First-principles data

Calculations on Ca3ScNSb2 [Immm] (+0.5% uniaxial strain along [010]) with hybrid DFT (HSE06) yield a volume per atom of 24.4 Å³/atom.